| compound | space group | system | method | remark | result |
|---|---|---|---|---|---|
| TaWS₃Se | P3m1, no. 156 | Sb_S center (site 2 of 3), on 1 of 12 sublattice sites | r2SCAN+D3(BJ) | doubtful | average DOS within approximately ±0.4 eV of the Fermi level 0.431 states/eV per atom |
| TaNbN2 | P-6m2 | - | DFT (PBEsol) | - | lattice parameter along the a axis 2.952 Å; unit-cell edge length c 5.536 Å; density ρ 12.00 g/cm3; average nearest-neighbor distance ⟨dNN⟩ 2.194 Å; minimum nearest-neighbour distance 2.192 Å |
| hexagonal YPdAl | - | - | DFT-LDA | doubtful: it relaxed to a cell whose proportions differ from the given one's by over 8% | average DOS within approximately ±0.4 eV of the Fermi level 0.660 states/eV per atom |
| Rb₂Sn₂O₃ | R-3m, no. 166 | V_O⁰ center, relative to the pure elements, supercell of 28 atoms | DFT-LDA | doubtful: it includes the strain energy of another functional's geometry | E_f 4.34 eV |
| ordered Hg₀.₅Zn₀.₅Se | P3m1, no. 156 | (11-20) surface plane, film thickness 4.1 Å | DFT-LDA | - | ionization potential (IP) 6.06 eV |
| Ge₃C₂S₂ | P3, no. 143 | V_S⁰ center (3-fold site), relative to the pure elements, supercell of 28 atoms | r2SCAN+D3(BJ) | doubtful: it includes the strain energy of another functional's geometry | E_f 1.08 eV |
| In2AlP2As | P3m1 | (11-20) surface, 8.3 Å film | DFT-LDA | - | electron affinity χ 4.14 eV |
| K₂La₂SiC₃O₁₂ | Pm, no. 6 | - | SevenNet-0 (machine-learned potential) | - | volume per atom 14.7 A^3/atom |
| ordered Hf₀.₅Zr₀.₅N | P4/mmm, no. 123 | - | DFT (PBEsol) | - | lattice parameter along the a axis 3.198 Å; unit-cell edge length c 4.523 Å |
| Hf₃InN₄ | Pm-3m, no. 221 | C_N center (next to 6 Hf), on 1 of 16 sublattice sites | DFT (r2SCAN) | - | average DOS within approximately ±0.4 eV of the Fermi level 0.246 states/eV per atom |
| AgAlSSe | Cc | (010) surface, 12.2 Å film | DFT (r2SCAN) | doubtful: it includes the strain energy of another functional's geometry | surface energy per unit area 0.46 J m-2 |
| MnP-type cobalt monophosphide | - | (100) surface plane, film thickness 12.5 Å | DFT (r2SCAN) | - | work function Φ 5.19 eV |